Simulation summary

At the DFT (PBEsol) level, TiTaMo2Ge2 (space group P4mm, No. 99) shows a heat of formation of -0.32 eV/atom.